Simulation summary

1. amorphous In-Zn oxide (In:Zn = 2:1), In atom (neighbours O at 2.06, 2.12, 2.16, 2.29 and 2.38 Å; H at 1.87 Å; nearest metal In at 3.23 Å; 1.87 Å from the defect) at an O vacancy holding one H (charge +1; as H on metal; the missing O was bonded to 4 In; nearest metals In at 1.9 Å, In at 2.1 Å, In at 2.4 Å, In at 2.6 Å and In at 3.3 Å): r2SCAN ΔSCF (remark: not checked against measurements; a learned potential made the glass; without the cell's charged background, about 0.2 eV higher per unit of positive charge) In 3d core-level shift (CLS) from the mean In binding energy in the pristine film -0.38 eV
2. reaction Al(C2H5)(acac)* → Al(C2H5)* + acac* on Al/Cu-terminated θ-CuAl2(101), acac: acetylacetonate: harmonic transition-state theory on optB88-vdW//rev-vdW-DF2 (remark: the same calculation in rev-vdW-DF2 missed its lab check on barriers) log10 of the forward rate constant in s⁻¹ at 200 °C -0.2, log10 of the forward rate constant in s⁻¹ at 300 °C 2.5, log10 of the forward rate constant in s⁻¹ at 400 °C 4.4, log10 kb (s⁻¹ per site, unit coverages) at 300 °C 8.1
3. GaMe3 adsorbed on bare tetragonal SrTiO3(001), TiO2-ended, coverage 0.83 per nm², intact: r2SCAN+rVV10 (remark: the real surface's reconstruction is left out) surface preparation energy (distortion to the adsorption geometry) 0.37 eV, adsorbate distortion energy 0.76 eV, adsorbate-surface interaction energy relative to the deformed fragments -2.69 eV, Ec^nl contribution to E_ads -0.47 eV
4. baddeleyite-type hafnium dioxide, (W_{Hf}–Ba_{Hf}) defect complex, charge +1, spin 1/2, about C1 symmetry, nucleus: O with 1 O at 2.03 Å and 4 Hf at 2.15 to 2.79 Å, with the most spin: r2SCAN on HSE06 geometries (remark: a lower, rearranged state exists; in a test radical the isotropic part was over 25% off the all-electron value) isotropic ¹⁷O HFCC -107 MHz, A_dip(¹⁷O) (A∥ = A_iso + 2A_dip) -86.6 MHz